Simulation summary

| Crystal | Space group | Case | Method | Stiffness matrix element C44 [GPa] |
|---|---|---|---|---|
| Hf3Zr3C2N2 | R-3 | 2 + 2 superlattice | PET-OMat-S (machine-learned potential) | 102.3 |